Simulation summary

HSE06@PBE run on Sr₂HfZrO₆ (space group I4/m), (100) surface, 8.6 Å film finished: valence band maximum below the vacuum level = 7.12 eV
optB88-vdW run on antifluorite Mg₂Sn, (111) surface, 15.6 Å film finished: valence band maximum below the vacuum level = 3.03 eV
r2SCAN meta-GGA run on LaPd2Ge2 (space group I4/mmm), (100) surface, 4.3 Å film finished: electron work function = 4.01 eV
rev-vdW-DF2 run on Si₃GeCSn (space group Cm) finished: formation energy = 0.40 eV per atom